Computed values

TM run on Mg2Al2Se5 (space group P-3m1), under +1.5% shear between [1-100] and [0001] finished: average electron effective mass = 0.21 m_e
mBJ run on Sr2ScTaO6 (space group P4/mmm) (remark: doubtful) finished: average electron effective mass = 0.56 m_e
r²SCAN run on Ca2MnS3 (space group P-3m1) (remark: not the ground state) finished: average electron effective mass = 0.49 m_e
DFT-LDA run on elemental nitrogen (space group Immm), pressure: 6 GPa finished: average electron effective mass = 1.34 m_e
r²SCAN run on MgCdHg2Te4 (space group P3m1) (remark: doubtful: the gap is so narrow that the bands may be inverted) finished: average electron effective mass = 0.04 m_e
vdW-DF-cx run on C32H30O8S2 (space group P-1), pressure: 0.5 GPa (remark: doubtful: the result may have an error that comes from the set-up or the analysis) finished: average electron effective mass = 4.23 m_e
LDA (VWN) run on GaAlPAs (space group P3m1) finished: average electron effective mass = 0.09 m_e
HSE03 run on wurtzite MgTe (space group P63mc), +1.8% shear strain between [1-100] and [11-20] finished: average electron effective mass = 0.18 m_e